Computed values

At the Stillinger-Weber (force field) level, Cd2ZnTe3 [Cmc21, No. 36] (remark: without LO-TO splitting) shows an ω_max(Γ) of 262 cm^-1.
At the LDA level, In3PAsSb [P3m1, No. 156] (remark: without LO-TO splitting) shows an ω_max(Γ) of 308 cm^-1.
At the HSE06 level, Lu3CuO6 [P-1, No. 2] (+2% [100] uniaxial strain) (remark: without LO-TO splitting) shows an ω_max(Γ) of 654 cm^-1.
At the HSE12s level, Ti2WAl5 [Pmmm, No. 47] (remark: without LO-TO splitting) shows an ω_max(Γ) of 372 cm^-1.
At the SevenNet-l3i5 (machine-learned potential) level, InAsO4 [I41/a] (remark: without LO-TO splitting) shows an ω_max(Γ) of 758 cm^-1.
At the HSE06 level, Ca2Nb2O7 [Cmc21, No. 36] (remark: without LO-TO splitting) shows an ω_max(Γ) of 912 cm^-1.
At the PBEsol level, Cs2NbOCl5 [I4mm, No. 107] (remark: without LO-TO splitting) shows an ω_max(Γ) of 910 cm^-1.
According to HSE06, Pb2SiS4 [Ama2, No. 40] (remark: without LO-TO splitting) has an ω_max(Γ) of 524 cm^-1.